Compound	Symmetry	Case	Method	Remark	Phonon mean free path (MFP) at which cumulative κ reaches 50% of the total [nm]
ZnInGaO4	No. 160	hafnium-on-gallium substitution (Hf_Ga), ordered model, charge +1, no free-carrier scattering, 1e20 defects/cm³, 300 K, relaxation-time approximation	r2SCAN + T-matrix and Boltzmann transport	this method missed its lab check on dopants that give free carriers; the defect's scattering is probably a little low; the real, disordered material conducts heat much less well	200